Simulation summary

Task: estimate the PET-OMAD-S (machine-learned potential) result for the (11-20) facet of titanium aluminide in P-6m2 (t_film = 5.7 Å).
Answer: specific surface energy 1.65 J/m²

Q: What does DFT (PBE) give for TiRuGe2O8 in Imm2?
A: The V/N is 10.3 Å3/atom.

Q: What does DFT (LDA) give for the (100) facet of orthorhombic nickel monosilicide in Pnma (t_film = 10.2 Å) (remark: doubtful: it includes the strain energy of another functional's geometry)?
A: The specific surface energy is 2.65 J/m².

Task: estimate the HSE06@PBE result for a film, in (11-20) orientation, of lithium thioindate (≈8-Å-thick layer with the outermost S substituted by O, indices in the ordered crystal's lattice basis).
Answer: calculated band gap Eg 3.42 eV

Task: estimate the rev-vdW-DF2 result for a substitutional P impurity at the Te site (next to 3 Sb) in GeSb2SeTe3 in R3m (substituted fraction x = 1/12).
Answer: lattice parameter a 4.170 Å, c lattice constant 40.64 Å, average distance from the dopant site to its 3 nearest neighbors 2.664 Å and ΔV_atom/V_atom -2.479 %

Q: What does vdW-DF-C09 give for a neutral Nb interstitial in NbSe2 in P63/mmc (36-atom cell, Nb-rich) (remark: doubtful: it includes the strain energy of another functional's geometry)?
A: The defect formation enthalpy ΔHf is -0.28 eV.

Q: What does hybrid DFT (HSE06) give for SnPb3Te4 in Pm-3m (remark: doubtful: it includes the strain energy of another functional's geometry)?
A: The mixing enthalpy with respect to Fm-3m SnTe and Fm-3m PbTe is 5.013 meV/atom.

Q: What does DFT (PBEsol) give for the (001) facet of ZnBi in Pbca (t_film = 4.1 Å)?
A: The electron affinity χ is 3.48 eV.

Task: estimate the DFT (r2SCAN) result for CdAs2 in I4122.
Answer: elastic stiffness c44 33.00 GPa and Poisson's ratio νH in the Hill approximation 0.288

Task: estimate the PET-OMat-S (machine-learned potential) result for the (100) facet of CoNiCu in Imm2 (t_film = 3.7 Å).
Answer: specific surface energy 2.18 J/m²

Task: estimate the DFT (PBE) result for Ga substituting for Si in SiO2 in P6322 (1 in 12).
Answer: total spin magnetic moment of the cell 0.999 Bohr magnetons and maximum local spin moment 0.135 Bohr magnetons

Task: estimate the DFT (PBE) result for a neutral N vacancy (site 1 of 2) in β-Si3N4 in P63/m (28-atom cell) (remark: doubtful).
Answer: total spin magnetic moment of the cell 0.436 Bohr magnetons and maximum local spin moment 0.112 Bohr magnetons